At the PET-OMat-S (machine-learned potential) level, SrNiPb<sub>3</sub> in I4mm shows an isotropic shear modulus μ (Hill approximation) of 11.44 GPa, a Young's modulus (Voigt–Reuss–Hill average) of 31.66 GPa, a c<sub>11</sub> of 67.60 GPa, a c<sub>12</sub> of 35.95 GPa, a c<sub>13</sub> of 33.97 GPa and a c<sub>33</sub> of 64.49 GPa.
According to BEEF-vdW, NaHSe in P2<sub>1</sub>/m has an isotropic shear modulus μ (Hill approximation) of 8.38 GPa, a Young's modulus (Voigt–Reuss–Hill average) of 21.83 GPa, a VRH Poisson's ratio of 0.303, a longitudinal acoustic velocity (polycrystalline average) of 3.237 km s⁻¹ and a speed of sound (shear waves, polycrystal) of 1.722 km s⁻¹.